Calculated properties

Task: estimate the r2SCAN meta-GGA result for RaPb₂ [P3̄m1].
Answer: bulk modulus 31 GPa

Q: What does r2SCAN meta-GGA give for VIrSi [F4̄3m]?
A: The bulk modulus is 219 GPa.